[HSE06] F5GaPb (I4/m): calculated direct gap E_g^dir = 6.58 eV, calculated E_g (with SOC) = 5.97 eV, calculated min. direct gap (incl. SOC) = 6.17 eV
[HSE06] Cd3MgO12Se4 (P-1): calculated direct gap E_g^dir = 5.38 eV, calculated E_g (with SOC) = 5.33 eV
[HSE06] Cs2F5OW (I4mm): calculated direct gap E_g^dir = 3.15 eV
[HSE06] Cl6Cs2DyK (Fm-3m) (remark: 4f levels left out): calculated direct gap E_g^dir = 6.62 eV